DFT results

## RhSn (P-62m), (10-10) surface
DFT (r2SCAN) results
surface energy σ: 1.4 J/m²

## Si2CS2 (I-4m2)
rev-vdW-DF2 results
total magnetic moment per atom: 0.0 μB/atom

## Ta4V5Cr3 intermetallic (P-6m2)
DFT (r2SCAN) results
incompressibility: 227 GPa

## SiO(SO3) (P21/c)
r2SCAN+rVV10 results
computed band gap: 5.5 eV

## AgSi2BP4 (I-42m)
MPB, on r2SCAN with the gap of HSE06 results
minimum pitch between two waveguides at 1550 nm: 1006 nm

## YAlO (yttrium aluminum oxide) (P4/nmm)
DFT (r2SCAN) results
incompressibility: 80 GPa

## potassium ferrate(V) (P212121)
r2SCAN+U results
density: 2.92 g/cm³
energy above the convex hull of competing phases: 2 meV/atom

## Ag2Be17S18 (silver beryllium sulfide) (P-4m2), (100) surface
DFT (r2SCAN) results
remark: may be polar
surface energy σ: 0.7 J/m²

## BaLaTaVO6 (Pc)
r2SCAN+U results
maximum local magnetic moment: 2.11 μB
magnetic polarization J: 0.00 T
ferromagnetic stabilization energy relative to the lowest competing magnetic order: -23 meV per magnetic atom

## manganese metavanadate (C2/m), temperature: 300
Boltzmann equation in r2SCAN+U results
mean phonon Γ/ω (r2SCAN+U, 300 K): 4.3 %
wave-like tunneling fraction of the lattice thermal conductivity at 300 K from the Boltzmann transport equation with r2SCAN+U: 14.79 %

## Sr5Pd4S (Immm), (010) surface
DFT (r2SCAN) results
surface energy σ: 0.4 J/m²

## Mn8FeGe7N16 (P-4), double counting: fixed, bands: r2scan, kelvin: 600
r2SCAN+DMFT at 600 K with a fixed double counting, paramagnetic, with an assumed rate for phonons results
ρ(T = 600 K) calculated within DMFT: 9321 μΩ·cm
thermopower S (DMFT, PM phase, 600 K): -4 μV/K

## LaY2Mg intermetallic (R-3m)
DFT (r2SCAN) results
elastic shear modulus: 22 GPa
Young's modulus E: 55 GPa

## BNH (Cm)
r2SCAN+D4 results
incompressibility: 46 GPa

## NdZn2Ge2 (neodymium zinc germanide) (I4/mmm), (114) surface
DFT (r2SCAN) results
surface energy σ: 0.7 J/m²

## Mg2NiZnGe2 (magnesium nickel zinc germanide) (P-4m2), (112) surface, spin polarisation off
DFT-PBEsol results
electron work function: 4.2 eV

## HfTi2N3 (hafnium titanium nitride) (P-3m1)
DFT (r2SCAN) results
incompressibility: 277 GPa

## LaCu2O4 (C2/m)
DFT (r2SCAN) results
total magnetic moment per atom: 0.0 μB/atom

## Ba2Ca2Sb2O (I4/mmm)
r2SCAN+rVV10 results
enthalpy of formation: -1.9 eV atom⁻¹

## CoPd5 intermetallic (Cmmm)
DFT (r2SCAN) results
incompressibility: 180 GPa

## Mg4V6N12Te (I-43m)
DFT (r2SCAN) results
density: 3.26 g/cm³
energy above the convex hull of competing phases: 91 meV/atom
E_coh per atom: 5.10 eV atom⁻¹

## SnSb4As3 (P-3m1)
DFT (r2SCAN) results
total magnetic moment per atom: 0.0 μB/atom

## delafossite AgAlO2 (R-3m), temperature: 600, bands: hse06, doping: 21
Boltzmann transport at a constant relaxation time (r2SCAN's bands fitted to HSE06's, with spin-orbit coupling) results
Seebeck coefficient at 600 K and a hole concentration of 10²¹ cm⁻³ in the constant relaxation time approximation: 223 μV/K
conductivity mass for p-type doping of 10²¹ cm⁻³ at 600 K: 1.39 m₀
N_v*K* (p = 10²¹ cm⁻³, T = 600 K): 8.6
maximum p-type power factor at 600 K (τ = 10 fs): 100.9 μW/(cm K²)
doping-optimized p-type power factor along the most favorable axis at 600 K for a 10 fs scattering time: 113.1 μW/(cm K²)
p-type PF_best/PF_worst at 600 K and the optimal doping for the best axis: 1.5

## Zn6Ga2Sb4Te5 (P21)
r2SCAN+rVV10 results
volume per atom: 29 Å^3/atom